Compound	Symmetry	Method	Remark	Result
Rb3Er(PO4)2	P-3m1	GW (G0W0 from r2SCAN)	4f levels left out	calculated direct band gap 8.23 eV; quasiparticle weight at the valence band maximum 0.80; renormalisation factor Z at the conduction-band minimum 0.88
Mg5AgIn4	P4/mmm	DFT-r2SCAN	-	ħω_p 7.92 eV; RMS Fermi velocity 12.0 ×10⁵ m/s; λ × ρ_0 10.1 ×10⁻¹⁶ Ω m²; min. plasma freq. 7.04 eV; ħω_p (max) 8.32 eV; resistivity × MFP along the best axis 9.47 ×10⁻¹⁶ Ω m²
Zr2TiPd4P4	Pm	DFT-r2SCAN	-	shear modulus μ 68.7 GPa; Young's modulus (Y) 179 GPa; negative ratio of transverse to axial strain 0.30; mass density 7.22 g cm⁻³; bulk modulus 151 GPa; elastic anisotropy (universal index) 0.28
Y2NiRuGa4	Amm2	DFT-r2SCAN	-	lightness (L*) 77; colour parameter a* 0.00; b* value 6; C* (CIELAB color) 6
Ca2Au6Si	Fm-3m	DFT-HSE06	-	calculated bandgap 0.0 eV
Y8SiP3Te4	R-3m	r2SCAN+rVV10	-	Im ε_inter at ħω = 0.5 eV 1.2; Im ε_inter at ħω = 0.75 eV 0.68; Im ε_inter at ħω = 1 eV 0.86; Im ε_inter at ħω = 1.25 eV 0.79; Im ε_inter at ħω = 1.5 eV 4.1; Im ε_inter at ħω = 2 eV 7.2
Sc2AuGa3	P3m1	DFT-r2SCAN	-	elastic tensor component C11 188 GPa; elastic tensor component C12 90.0 GPa; elastic tensor component C13 48.2 GPa; elastic tensor component C33 141 GPa; elastic tensor component C44 68.5 GPa; elastic tensor component C14 -4.9 GPa
Cs2TlSbCl6	Fm-3m	r2SCAN shifted to the HSE06 gap + spin-orbit coupling	-	direct contribution to the absorption coefficient at 589 nm 4.3 per μm; η_max of an ideal 0.5 μm thick solar cell (direct transitions only) 28.0 %
LiPaNS	R-3m	DFT-HSE06	-	calculated bandgap 0.7 eV
Ba4CaH10	R-3m	DFT-r2SCAN	-	⟨V_Bader⟩(Ba) 28.9 Å^3; ⟨V_Bader⟩(Ca) 15.4 Å^3; ⟨V_Bader⟩(H) 15.9 Å^3
RbLaTe2O8	C2/c	DFT-r2SCAN	-	electron effective mass 0.66 m0
CsBa2YBr8	P2/m	r2SCAN+rVV10 shifted to the HSE06 gap	-	n(589 nm) at 21° from c 1.81; refractive index at 589 nm for light polarized at 37° to a 1.82; n (E ∥ b, λ = 589 nm) 1.84
Cs2AlF6	Fm-3m	DFT-r2SCAN	-	mean atomic volume 20 Å^3/atom
K3AmF7	Cm	DFT-r2SCAN	-	DOS effective mass m_d* of the conduction band 24 m0; effective density of states in the conduction band at room temperature 2.9e+21 cm^-3; gap to the next-higher conduction band in the same spin channel 0.31 eV; separation between the spin-up and spin-down conduction band minima 1.88 eV; effective hole mass for density of states calculations 18 m0; effective valence band density of states (300 K) 2e+21 cm^-3
Zn4MnTe4Se	I-4	r2SCAN+rVV10	-	largest local spin moment inside an integration sphere 4.34 μ_B
Bi2NiCoO6	P2_1/c	r2SCAN+U	-	NN Co–O separation 1.92 Å; NN Ni–O separation 2.04 Å; NN Bi–O separation 2.24 Å
GdCo2SiP	I4mm	DFT-r2SCAN	-	NN Co–P separation 2.23 Å; NN Co–Si separation 2.26 Å; NN Gd–P separation 3.02 Å
GaCrTi3Se8	R3m	DFT-r2SCAN	-	largest local spin moment inside an integration sphere 2.84 μ_B
Mn2CrAl	P4/mmm	DFT-r2SCAN	-	spontaneous magnetization 0.84 T; spin polarization ratio at the Fermi level -30 %
BaTcO4I	C2/m	DFT-HSE06	-	calculated direct band gap 1.30 eV; calculated band gap in the presence of spin-orbit coupling 1.09 eV; calculated lowest direct energy gap with spin–orbit effects 1.22 eV
Rb6HgF12	R-3	DFT-r2SCAN	-	density of states at the Fermi energy including spin-orbit interaction 0.54 per eV per atom
Li2USnSe4	P2/m	DFT-r2SCAN	-	convex hull distance ΔE_hull 37 meV/atom; cohesive energy (E_coh) 3.97 eV per atom; mass density 5.85 g cm⁻³; energy of formation including the spin-orbit interaction -1.221 eV per atom
Ir5CuGa4	P4/mmm	DFT-r2SCAN	-	NN Ir–Ga separation 2.54 Å; NN Ir–Cu separation 2.61 Å
CaSnF6	Fm-3m	DFT-r2SCAN	-	shear modulus μ 24.7 GPa; Young's modulus (Y) 65.3 GPa; negative ratio of transverse to axial strain 0.32; mass density 3.03 g cm⁻³; bulk modulus 61.7 GPa; elastic anisotropy (universal index) 8.0